Calculated properties

## amorphous In-Ga-Zn oxide (In:Ga:Zn = 2:1:1), In atom (bonded to 6 O; 3.81 Å from the defect) at an O vacancy (charge 0; the missing O was bonded to 4 In; nearest metals In at 1.9 Å, In at 2.2 Å, In at 2.6 Å, In at 2.7 Å and Zn at 3.2 Å)
r2SCAN meta-GGA results
remark: not checked against measurements; a learned potential made the glass; with the core hole its sign may differ
In 1s BE shift (initial state only) vs. mean In BE of the defect-free film: -0.02 eV
change in the atom's initial-state In 1s binding energy on introducing the defect: -0.02 eV